Computed values

Q: What does PBEsol give for NbTi3O8 (C2/m) ((001) plane strained biaxially by -3%)?
A: The length of lattice vector a is 9.032 Å, the unit-cell parameter b is 5.751 Å, the c-axis lattice parameter is 4.826 Å, the theoretical density is 4.829 g/cm³, the mean distance to the closest neighbouring atom is 1.947 Å and the shortest Ti–neighbor distance in the first coordination shell is 1.938 Å.

Q: What does PBEsol give for W2IrPt (Pmm2) ([010] axis strained by +3%, remaining dimensions unchanged)?
A: The electronic density of states near the Fermi level (within about 0.2 eV) is 0.510 states/eV per atom, the ⟨v_F⟩ is 5.241 10⁵ m/s, the strain energy E_s is 26.18 meV per atom and the uniaxial stress (+ tensile, − compressive) is 18.22 GPa.

Task: estimate the PET-OMat-S (machine-learned potential) result for Sc2InGaO6 (R3) ((0001) plane strained biaxially by -1.5%).
Answer: strain energy E_s 5.627 meV per atom and average in-plane stress (tensile positive) -5.256 GPa

Task: estimate the r2SCAN result for Zn2SSe (P3m1) ([11-20] axis strained uniaxially by +1.5%).
Answer: average volume per atom 21.2 Å^3/atom

Q: What does PET-MAD-S 1.6 (machine-learned potential) give for B8 aluminium arsenide?
A: The incompressibility is 90 GPa.
Measurements on AlAs (P63/mmc) find a bulk modulus of 73 GPa (NiAs type, high-pressure phase, extrapolated to zero pressure, EDXD).

Task: estimate the PBEsol result for C3Si5 (R3m) (remark: doubtful: it includes the strain energy of another functional's geometry).
Answer: formation enthalpy 0.14 eV per atom

Task: estimate the PBE result for BaCr2As2 (I4/mmm) (remark: not the ground state).
Answer: average volume per atom 22.0 Å^3/atom

Q: What does PBE+D3 give for CuMgSe2 (P-6m2) (remark: doubtful: it includes the strain energy of another functional's geometry)?
A: The formation enthalpy is -0.48 eV per atom.